{"compound": "La₃ZnZrSe₇", "space_group": "P6₃", "method": "HSE06", "calculated band gap [eV]": 0.00}
{"compound": "AlF3", "space_group": "Fd-3m", "method": "DD-RSH-CAM", "calculated band gap [eV]": 16.13, "measured": "AlF3 (R-3c): band gap = 11.0 eV (approximate value)"}
{"compound": "NaGaSb₄", "space_group": "C2", "method": "r²SCAN+rVV10", "formation enthalpy [eV/atom]": -0.16}
{"compound": "Si₁₆C₁₅N(211) surface", "space_group": "I4̄3m", "method": "r2SCAN", "surface energy [J m⁻²]": 3.51}
{"compound": "ZrTi₄C₅", "space_group": "R3̄m", "method": "r2SCAN", "compression modulus [GPa]": 252}
{"compound": "Ta₂WSi₆(103) surface", "space_group": "I4/mmm", "method": "r²SCAN+rVV10", "work function [eV]": 5.05}
{"compound": "Mg₂CuAl₃", "space_group": "P6₃/mmc", "method": "PBEsol", "formation enthalpy [eV/atom]": -0.10}
{"compound": "Ga₂TeSeCl₂", "space_group": "P2₁", "method": "r2SCAN", "magnetic moment per atom [μB per atom]": 0.00}